First-principles data

At the PBE0-D3(BJ) on r²SCAN+rVV10 geometries level, the reaction Si-H + HF → Si-F + H2 of one molecule with one Si-H bond in hydrogenated amorphous silicon carbide (a-SiC:H, 42 at.% H, Si40C44H60 cell) (lowest found in a search over such bonds) (remark: barely checked against measurements; the glass is a bond-switching model; probably about 0.2 eV too low, to judge by coupled cluster on molecules) shows a reaction barrier measured from the free molecule and the empty glass of 0.95 eV.
At the r²SCAN+rVV10 level, the reaction MoCl5 → MoCl4* + Cl* on clean (111) surface of rhodium (0.99 nm² cell) (remark: this method missed its lab check on barriers; r2SCAN+rVV10's magnetism here may be an artefact) shows an activation energy from the adsorbed state of 0.16 eV and a ΔETS (vs. separated reactants) of -4.93 eV.
At the harmonic transition-state theory on rev-vdW-DF2 level, the reaction SiC* → C* + Si* on Si-terminated NiSi2(111) (remark: this method missed its lab check on barriers; the surface itself rearranges) shows a decadic logarithm of the forward rate coefficient in s⁻¹ at 200 °C of 3.0, a decadic logarithm of the forward rate coefficient in s⁻¹ at 300 °C of 4.7, a decadic logarithm of the forward rate coefficient in s⁻¹ at 400 °C of 5.9 and a log10 kb (s⁻¹ per site, unit coverages) at 300 °C of 6.8.
According to r²SCAN+rVV10//rev-vdW-DF2, TiH(NH)* → Ti(NH)* + H* on N/Ti-terminated TiN(100) (remark: this method puts whole depositions too far uphill) has a surface reaction energy ΔE, each adsorbate in its own cell of 1.26 eV.
According to transition-state theory on r²SCAN+rVV10, pentakis(dimethylamido)tantalum adsorbed on clean (0001) surface of ruthenium (1.01 nm² cell) has an activation energy of non-dissociative desorption at 250 °C (Arrhenius) of 2.43 eV, a log₁₀ of the Arrhenius prefactor for desorption of the intact molecule, in s⁻¹, at 250 °C of 23.2, a log10 k_des (k_des in s⁻¹) for desorption of the intact molecule at 150 °C of -5.7, a log10 k_des (k_des in s⁻¹) for desorption of the intact molecule at 250 °C of -0.2, a log10 k_des (k_des in s⁻¹) for desorption of the intact molecule at 350 °C of 3.5 and a log10 k_des (k_des in s⁻¹) for desorption of the intact molecule at 450 °C of 6.2.
At the ωB97X-D3(BJ) level, gaseous LuI2⁻ (singlet, anion of: lutetium diiodide) shows a zero-point energy of 0.021 eV.
According to scalar-relativistic PBE0, a single gas-phase pair of neutral Rh and Cs atoms (lowest electronic state found, head-on collision, by centre-of-mass energy) (remark: not checked against measurements) has a classical turning point at 1 eV of 1.918 angstrom, a classical turning point at 3 eV of 1.834 angstrom, a classical turning point at 10 eV of 1.670 angstrom, a classical turning point at 30 eV of 1.468 angstrom, a classical turning point at 100 eV of 1.216 angstrom and a classical turning point at 300 eV of 0.980 angstrom.
At the DFT (PBEsol) level, the band of the bend of OH bonded to Si (mixed with the motion of the slab's own bonds; Si-O stretch of OH bonded to Si; the higher in wavenumber of 2 such; 5 modes per cell) at the reacting site before the step O-H* + MoOCl4 → O-MoOCl3* + HCl on low-cristobalite SiO2(101) (single-silanol coverage: 4.9 nm⁻²) (1.6 nm² cell) (remark: such values missed their lab check in r2SCAN+rVV10) shows a harmonic freq. (intensity-weighted avg.) of 977 cm^-1.
According to r²SCAN+rVV10 on rescaled rev-vdW-DF2 geometries, P_Si in CoSi2(111) (Si termination, depth 1.5 Å) (remark: the same calculation in rev-vdW-DF2 missed its lab check on pure metals; the thin clean slab is slightly more stable with its upper planes slid) has an E_subst for P replacing Si, with μ(P) = E(PH3, gas) − (3/2)E(H2, gas) and μ(Si) = E(solid Si) per atom of -0.15 eV and a solute segregation energy (zero at the corresponding site 6.1 Å deep, negative where this site is more stable) of -0.01 eV.
At the scalar-relativistic r²SCAN level, a single gas-phase pair of neutral Cl and Tl atoms (lowest electronic state found, spin-unrestricted) shows an excess of α over β electrons at an interatomic distance of 0.7 Å of 0.00, an excess of α over β electrons at an interatomic distance of 0.8 Å of 0.00, an excess of α over β electrons at an interatomic distance of 0.9 Å of 0.00, an excess of α over β electrons at an interatomic distance of 1 Å of 0.00, an excess of α over β electrons at an interatomic distance of 1.1 Å of 0.00 and an excess of α over β electrons at an interatomic distance of 1.2 Å of 0.00.
According to r²SCAN + Boltzmann transport with a constant relaxation time, TaMo2B2 in P4/mbm, #127 (r2SCAN structure) (remark: this method missed its lab check on Hall coefficients for a constant mean free path) has an initial slope dρ_H/dB of the ordinary Hall resistivity for B ∥ a at 295 K (negative if electron-like) of -2.76 ×10⁻¹⁰ m³/C, a weak-field ordinary Hall constant at 295 K for a c-axis field (positive if hole-like) of -3.84 ×10⁻¹⁰ m³/C and a direction-averaged ordinary low-field Hall coefficient RH at 295 K (negative for electrons) of -3.12 ×10⁻¹⁰ m³/C.
At the DFT-LDA level, HfO2:Si (Pca2₁, Si on 6.25% of cation sites) (clamped to the polar phase's (001) plane at -2% biaxial strain, in its own lowest orientation, one quasi-random Hf30Si2O64 cell) (remark: not checked against measurements) shows a ΔE relative to the polar Pca2_1 film of 0.0 meV per formula unit.